Calculated properties

compound, symmetry, system, functional, remark, average distance between the defect O atom and 2 neighboring Si atoms [angstrom]
4H-carborundum, P6_3mc, "Cl_{C}-O_{i} associate, 4H, q = +1, Cs symmetry", RPBE at r2SCAN's lattice, the structure may be metastable in r2SCAN; may depend on the cell's size and k-points, 1.662